First-principles data

MoO2Br2 adsorbed on the Mo (111) facet was studied in rev-vdW-DF2, where its change in zero-point energy upon adsorption equals 0 eV, its sum of net atomic Bader charges over the adsorbate equals -2.05 e, its ΔΦ (after minus before adsorption) at one adsorbate per 1.2 nm² equals 0.23 eV and its maximum harmonic vibrational wavenumber of the adsorbate equals 633 cm⁻¹.

vtms adsorbed on Al-terminated θ-CuAl2(001) (vtms: vinyltrimethylsilane, SiC5H12) was studied in rev-vdW-DF2, where its change in zero-point energy upon adsorption equals -0.01 eV, its sum of net atomic Bader charges over the adsorbate equals -1.40 e, its ΔΦ (after minus before adsorption) at one adsorbate per 1.46 nm² equals -0.05 eV and its maximum harmonic vibrational wavenumber of the adsorbate equals 3014 cm⁻¹.

cyclo[CH(SiI3)CHCHCHCH] adsorbed on Si-terminated C49-TiSi2(021) (axes a < c < b) was studied in rev-vdW-DF2, where its change in zero-point energy upon adsorption equals 0.02 eV, its sum of net atomic Bader charges over the adsorbate equals -1.10 e, its ΔΦ (after minus before adsorption) at one adsorbate per 1.36 nm² equals -0.37 eV and its maximum harmonic vibrational wavenumber of the adsorbate equals 3080 cm⁻¹.

CH3C(CH3)NH on Co/Si-terminated CoSi(100) was studied in rev-vdW-DF2, where its change in zero-point energy upon adsorption equals 0.06 eV, its sum of net atomic Bader charges over the adsorbate equals -0.59 e, its ΔΦ (after minus before adsorption) at one adsorbate per 1.17 nm² equals -0.59 eV and its maximum harmonic vibrational wavenumber of the adsorbate equals 3292 cm⁻¹.

Within rev-vdW-DF2, Hacac* on Ru(0001) (Hacac: acetylacetone (enol)) is found to have a change in zero-point energy upon adsorption of -0.03 eV, a sum of net atomic Bader charges over the adsorbate of -0.66 e, a ΔΦ (after minus before adsorption) at one adsorbate per 1.02 nm² of -0.79 eV and a maximum harmonic vibrational wavenumber of the adsorbate of 3032 cm⁻¹.

Co(acac)2 adsorbed on Co/Si-terminated CoSi2(110) (acac: acetylacetonate) was studied in rev-vdW-DF2, where its change in zero-point energy upon adsorption equals -0.01 eV, its sum of net atomic Bader charges over the adsorbate equals -1.95 e, its ΔΦ (after minus before adsorption) at one adsorbate per 1.62 nm² equals -1.07 eV and its maximum harmonic vibrational wavenumber of the adsorbate equals 3110 cm⁻¹.

Within rev-vdW-DF2, Al(Me-amd)(N(CH3)2)2 on the mixed Al/Sc termination of Al3Sc(111) (Me-amd: N,N'-dimethylacetamidinate) is found to have a change in zero-point energy upon adsorption of 0.07 eV, a sum of net atomic Bader charges over the adsorbate of -0.34 e, a ΔΦ (after minus before adsorption) at one adsorbate per 2.03 nm² of -1.20 eV and a maximum harmonic vibrational wavenumber of the adsorbate of 3061 cm⁻¹.

Within rev-vdW-DF2, CH3Br* on Si-terminated Mo3Si(110) is found to have a change in zero-point energy upon adsorption of 0.02 eV, a sum of net atomic Bader charges over the adsorbate of 0.01 e, a ΔΦ (after minus before adsorption) at one adsorbate per 1.35 nm² of -0.54 eV and a maximum harmonic vibrational wavenumber of the adsorbate of 3103 cm⁻¹.

Within rev-vdW-DF2, CH3CHO adsorbed on the Rh (111) facet (remark: some starts fell apart, so it may be short-lived) is found to have a change in zero-point energy upon adsorption of 0.04 eV, a sum of net atomic Bader charges over the adsorbate of -0.39 e, a ΔΦ (after minus before adsorption) at one adsorbate per 1.01 nm² of -0.41 eV and a maximum harmonic vibrational wavenumber of the adsorbate of 3020 cm⁻¹.

Within rev-vdW-DF2, AlH(CH3)Cl* on Al-terminated Al3Ta(110) is found to have a change in zero-point energy upon adsorption of 0.03 eV, a sum of net atomic Bader charges over the adsorbate of -0.81 e, a ΔΦ (after minus before adsorption) at one adsorbate per 1.4 nm² of 0.23 eV and a maximum harmonic vibrational wavenumber of the adsorbate of 2998 cm⁻¹.

adsorbed HI on Si-terminated tetragonal MoSi2(112) was studied in rev-vdW-DF2 (remark: some starts fell apart, so it may be short-lived), where its change in zero-point energy upon adsorption equals 0.03 eV, its sum of net atomic Bader charges over the adsorbate equals -0.03 e, its ΔΦ (after minus before adsorption) at one adsorbate per 1.24 nm² equals -0.13 eV and its maximum harmonic vibrational wavenumber of the adsorbate equals 2094 cm⁻¹.

Within rev-vdW-DF2, Ni(iPr-dad)2 adsorbed on Al/Ni-terminated NiAl(110) (iPr-dad: 1,4-diisopropyl-1,4-diazabutadiene) is found to have a change in zero-point energy upon adsorption of 0 eV, a sum of net atomic Bader charges over the adsorbate of 0.05 e, a ΔΦ (after minus before adsorption) at one adsorbate per 1.64 nm² of -1.10 eV and a maximum harmonic vibrational wavenumber of the adsorbate of 3081 cm⁻¹.

Within rev-vdW-DF2, BH2OCH(CH2N(CH3)2)(CH3) adsorbed on Cu(111) is found to have a change in zero-point energy upon adsorption of -0.09 eV, a sum of net atomic Bader charges over the adsorbate of -0.22 e, a ΔΦ (after minus before adsorption) at one adsorbate per 0.9 nm² of -1.26 eV and a maximum harmonic vibrational wavenumber of the adsorbate of 3056 cm⁻¹.

Al(CH3CH(CH3)O)(C2H5)2/γ-TiAl(110) (Al termination) was studied in rev-vdW-DF2 (remark: some starts fell apart, so it may be short-lived), where its change in zero-point energy upon adsorption equals 0.01 eV, its sum of net atomic Bader charges over the adsorbate equals -1.03 e, its ΔΦ (after minus before adsorption) at one adsorbate per 1.37 nm² equals -0.47 eV and its maximum harmonic vibrational wavenumber of the adsorbate equals 3014 cm⁻¹.

N2H4(ads) on β-Mo2N(001) (Mo/N-term.) was studied in rev-vdW-DF2, where its change in zero-point energy upon adsorption equals 0.08 eV, its sum of net atomic Bader charges over the adsorbate equals 0.04 e, its ΔΦ (after minus before adsorption) at one adsorbate per 1.08 nm² equals -0.93 eV and its maximum harmonic vibrational wavenumber of the adsorbate equals 3372 cm⁻¹.

AlCpI2 adsorbed on Al/Co-terminated CoAl(110) was studied in rev-vdW-DF2 (remark: a bond is so stretched that an adsorbate may be little more than its pieces; close to its periodic image, so may depend on the cell's size), where its change in zero-point energy upon adsorption equals -0.04 eV, its sum of net atomic Bader charges over the adsorbate equals -0.69 e, its ΔΦ (after minus before adsorption) at one adsorbate per 0.91 nm² equals -0.30 eV and its maximum harmonic vibrational wavenumber of the adsorbate equals 3051 cm⁻¹.

Within rev-vdW-DF2, adsorbed SiCl3OH on Si-terminated tetragonal WSi2(112) is found to have a change in zero-point energy upon adsorption of 0.01 eV, a sum of net atomic Bader charges over the adsorbate of -0.08 e, a ΔΦ (after minus before adsorption) at one adsorbate per 1.24 nm² of 0.24 eV and a maximum harmonic vibrational wavenumber of the adsorbate of 3418 cm⁻¹.

Within rev-vdW-DF2, CH3C(CH3)O* on Al-terminated Al3Ti(110) is found to have a change in zero-point energy upon adsorption of 0.03 eV, a ΔΦ (after minus before adsorption) at one adsorbate per 1.4 nm² of -0.21 eV and a maximum harmonic vibrational wavenumber of the adsorbate of 2996 cm⁻¹.

AlCl3 adsorbed on the Ir (111) facet was studied in rev-vdW-DF2, where its change in zero-point energy upon adsorption equals 0.02 eV, its sum of net atomic Bader charges over the adsorbate equals 0.28 e, its ΔΦ (after minus before adsorption) at one adsorbate per 1.03 nm² equals 0.26 eV and its maximum harmonic vibrational wavenumber of the adsorbate equals 525 cm⁻¹.